DFT results

Crystal, Case, Functional, Remark, Clamped static relative permittivity perpendicular to the c axis, Static k value along c at fixed strain
"Ca and Ti co-doped wurtzite AlN (12.5% and 12.5% of cation sites, respectively)", "0 GPa, Al36Ca6Ti6N48 quasirandom supercell, single configuration", r²SCAN+rVV10, -, 9.63, 11.61
wurtzite GaN with substitutional Be (2.08% of cations) and substitutional O (2.08% of anions), "0 GPa, Ga47BeN47O quasirandom supercell, single configuration", DFT (r2SCAN), not checked against measurements, 9.72, 10.62